Simulation summary

PET-OMAD-S+D3(BJ) (machine-learned potential) predicts that WSSe [P-6m2] (P-6m2 order with 7% unlike pairs) has a V/N of 17.6 Å^3/atom.